Simulation summary

CsPbSnI$_5$ (Fmmm, orthorhombic) was studied in GGA-PBE, where its hole mass (harmonic mean over directions) equals 1.989 m_e.

Within MACE-MPA-0 (machine-learned potential), MnFePtNi (Pmmm, orthorhombic) (remark: not the ground state; without LO-TO splitting) is found to have a highest zone-center phonon of 261 cm-1.

GaSc$_3$O$_6$ (R3, rhombohedral) was studied in MACE-MPA-0 (machine-learned potential), where its volume equals 11.5 Å³/atom.

CaF2-type PtGa$_2$ (+1.6% biaxial strain in the (001) plane, other dimensions held) was studied in GGA-PBE (remark: without LO-TO splitting), where its highest zone-center phonon equals 156 cm-1.